Calculated properties

rev-vdW-DF2//r2SCAN+rVV10 predicts that the reaction O-H* + RuCp2 → O-Ru(C5H5)* + CpH (RuCp2 = bis(cyclopentadienyl)ruthenium) at a full inhibitor layer of (dimethylamino)trimethylsilane (bound by SiMe3(NMe2) + H* → SiC3H9* + C2H7N; 0.7 per nm²) on methylated amorphous SiO2 as a model for SiOCH, with 2.8 Si–CH3 nm⁻² and 1.4 OH nm⁻² (supercell area of 1.45 nm²) (remark: not checked against measurements; one patch of a glass that a learned potential made; the slab may have a lower form) has a transition-state energy referenced to the reactants at infinite separation of 1.93 eV, an energy barrier with respect to the adsorbed state of 2.48 eV, a change in transition-state energy due to the inhibitor (inhibited − uninhibited, most favorable site on each) of 0.56 eV, a ΔE_rxn (separated reactants → adsorbed products) of 1.09 eV and a ΔE, separated reactants → separated products of 2.57 eV.